Calculated properties

compound, space group, case, method, lattice constant a [Å], lattice constant c [Å], mean distance from the doped site to its 4 nearest neighbours [Å], change in volume per atom [%]
Si3C2Ge, "I-4m2, tetragonal", "aluminum-for-silicon substitution (Al_Si) (next to 4 C), substituted fraction x = 1/15", DFT-PBE, 3.282, 15.01, 2.058, 0.800